Calculated properties

Ag₂CuAsO₄ (space group P1), Fe on the Ag site by r²SCAN, against HSE06's band edges → defect PL peak position 0.26 eV, classical carrier capture barrier ΔEb 0.05 eV